Simulation summary

| formula | symmetry | case | theory | remark | ΔE_sub [eV] |
|---|---|---|---|---|---|
| CrTi2Ge2 | P4/mbm | Zr replacing Ti, 1/12 substitution | PBEsol | - | -0.1 |
| BaAg2GeSe4 | I222 | As replacing Se, 1/16 substitution | LDA | doubtful: it includes the strain energy of another functional's geometry | 1.1 |
| La3Te2S | P-3m1 | P substituting for Te, 1 in 8 | HSE06 | - | -0.3 |
| L12 Fe3Ge | - | Bi replacing Ge, 1/8 substitution | r2SCAN | doubtful: it includes the strain energy of another functional's geometry | 2.6 |
| SnGeSi10 | P3m1 | As replacing Si (site 9 of 10), 1/40 substitution | rev-vdW-DF2 | doubtful: it includes the strain energy of another functional's geometry | 0.6 |
| SrSnGeO5 | C2/c | Pb replacing Sn, 1/4 substitution | LDA | doubtful: it includes the strain energy of another functional's geometry | 2.8 |
| AlB2-type YB2 | P6/mmm | Rh substituting for Y, 1 in 8 | SevenNet-l3i5 (machine-learned potential) | - | 1.5 |
| hexagonal-diamond Ge | - | Bi substitutional, 1/48 substitution | LDA | doubtful: it includes the strain energy of another functional's geometry | 1.2 |
| ScRh2Pt | P4/mmm | Hf replacing Sc, 1/8 substitution | PET-MAD-S 1.6 (machine-learned potential) | - | -0.5 |
| TiCoCuAl | F-43m | Ni replacing Cu, 1/8 substitution | r2SCAN | - | -0.7 |
| AlBNP | Pmc21 | C substituting for N, 1 in 8 | r2SCAN+D3(BJ) | - | 2.7 |
| Sc5Si2Sb | Fmmm | Ta substituting for Sc (4-fold site), 1 in 20 | HSE06 | - | 0.5 |
| TiIrPt2 | P4/mmm | Au substituting for Pt, 1 in 16 | r2SCAN+rVV10 | - | 1.1 |
| L12 TiPt3 | Pm-3m | Pb substituting for Pt, 1 in 24 | PBEsol | - | 3.3 |
| KTlTe2 | I4/mcm | In replacing Tl, 1/8 substitution | MACE-MPA-0 (machine-learned potential) | - | -0.6 |
| ZrNb2N3 | P-6m2 | C replacing N (site 1 of 3), 1/24 substitution | PBEsol | - | 1.6 |